Calculated properties

| crystal | space group | method | result |
|---|---|---|---|
| Ta₅W₄ | P3̄m1 | PET-MAD-S 1.6 (machine-learned potential) | elastic constant C44 52.80 GPa; Poisson's ratio (Hill) 0.352; longitudinal acoustic velocity (polycrystalline average) 3.799 km s⁻¹; S-wave velocity of the polycrystalline material 1.813 km s⁻¹; Debye temperature ΘD from the average sound velocity 236.2 K |
| Rh3IrAl4 | P4/mmm | MACE-MPA-0 (machine-learned potential) | elastic constant C44 121.3 GPa; Poisson's ratio (Hill) 0.290; longitudinal acoustic velocity (polycrystalline average) 6.189 km s⁻¹; S-wave velocity of the polycrystalline material 3.368 km s⁻¹; Debye temperature ΘD from the average sound velocity 469.3 K |
| Zn₂ScPd₃ | P4/mmm | PET-OMAD-S (machine-learned potential) | elastic constant C44 57.29 GPa; Poisson's ratio (Hill) 0.390 |
| Pd₂AuCu | P4/mmm | PET-OMat-S (machine-learned potential) | elastic constant C44 60.97 GPa; Poisson's ratio (Hill) 0.375; longitudinal acoustic velocity (polycrystalline average) 3.914 km s⁻¹; S-wave velocity of the polycrystalline material 1.749 km s⁻¹; Debye temperature ΘD from the average sound velocity 237.4 K |
| InGa₃As₂Sb₂ | R3m | PET-OMat-S (machine-learned potential) | elastic constant C44 12.07 GPa; Poisson's ratio (Hill) 0.321; Vickers hardness (empirical model) 2.840 GPa; longitudinal acoustic velocity (polycrystalline average) 3.689 km s⁻¹; S-wave velocity of the polycrystalline material 1.896 km s⁻¹; Debye temperature ΘD from the average sound velocity 207.1 K |
| CaMg₅Bi₄ | P3̄m1 | PET-OMAD-S (machine-learned potential) | elastic constant C44 20.19 GPa; Poisson's ratio (Hill) 0.278; longitudinal acoustic velocity (polycrystalline average) 3.366 km s⁻¹; S-wave velocity of the polycrystalline material 1.867 km s⁻¹; Debye temperature ΘD from the average sound velocity 202.8 K |
| MgBe₂Zn₂Se₅ | R3m | PET-OMAD-S (machine-learned potential) | elastic constant C44 20.93 GPa; Poisson's ratio (Hill) 0.310; longitudinal acoustic velocity (polycrystalline average) 4.692 km s⁻¹; S-wave velocity of the polycrystalline material 2.463 km s⁻¹; Debye temperature ΘD from the average sound velocity 298.1 K |
| TiSi₄C₅ | P3m1 | SevenNet-0 (machine-learned potential) | elastic constant C44 64.66 GPa; Poisson's ratio (Hill) 0.308 |
| ordered InP₀.₂₅Sb₀.₇₅ | R3m | PET-OMAD-S (machine-learned potential) | elastic constant C44 18.42 GPa; Poisson's ratio (Hill) 0.303; Vickers hardness (empirical model) 3.097 GPa; longitudinal acoustic velocity (polycrystalline average) 3.627 km s⁻¹; S-wave velocity of the polycrystalline material 1.927 km s⁻¹; Debye temperature ΘD from the average sound velocity 201.6 K |
| TiTaWAg | P4mm | MACE-MPA-0 (machine-learned potential) | elastic constant C44 75.70 GPa; Poisson's ratio (Hill) 0.318; longitudinal acoustic velocity (polycrystalline average) 4.300 km s⁻¹; S-wave velocity of the polycrystalline material 2.221 km s⁻¹; Debye temperature ΘD from the average sound velocity 286.7 K |
| Cu₂SiO₄ | I4̄2d | MACE-MPA-0 (machine-learned potential) | elastic constant C44 38.02 GPa; Poisson's ratio (Hill) 0.394; longitudinal acoustic velocity (polycrystalline average) 5.796 km s⁻¹; S-wave velocity of the polycrystalline material 2.427 km s⁻¹; Debye temperature ΘD from the average sound velocity 361.1 K |
| InBNP | R3m | PET-OMAD-S (machine-learned potential) | elastic constant C44 42.91 GPa; Poisson's ratio (Hill) 0.288; longitudinal acoustic velocity (polycrystalline average) 6.484 km s⁻¹; S-wave velocity of the polycrystalline material 3.537 km s⁻¹; Debye temperature ΘD from the average sound velocity 490.4 K |
| Bi₆O₈S | R3̄ | GGA-PBEsol | elastic constant C44 18.91 GPa; Poisson's ratio (Hill) 0.200; longitudinal acoustic velocity (polycrystalline average) 2.700 km s⁻¹; S-wave velocity of the polycrystalline material 1.654 km s⁻¹; Debye temperature ΘD from the average sound velocity 209.3 K |
| ZrWIr₆ | P4/mmm | PET-OMat-S (machine-learned potential) | elastic constant C44 240.5 GPa; Poisson's ratio (Hill) 0.234; longitudinal acoustic velocity (polycrystalline average) 5.327 km s⁻¹; S-wave velocity of the polycrystalline material 3.140 km s⁻¹; Debye temperature ΘD from the average sound velocity 417.8 K |
| SrCaRh₂Ge₂ | P4mm | PET-OMat-S (machine-learned potential) | elastic constant C44 31.80 GPa; Poisson's ratio (Hill) 0.221; longitudinal acoustic velocity (polycrystalline average) 3.902 km s⁻¹; S-wave velocity of the polycrystalline material 2.336 km s⁻¹; Debye temperature ΘD from the average sound velocity 273.7 K |
| CuGa₃Bi₂Se₂ | P4̄m2 | PET-OMat-S (machine-learned potential) | elastic constant C44 28.10 GPa; Poisson's ratio (Hill) 0.293; longitudinal acoustic velocity (polycrystalline average) 3.351 km s⁻¹; S-wave velocity of the polycrystalline material 1.813 km s⁻¹; Debye temperature ΘD from the average sound velocity 198.4 K |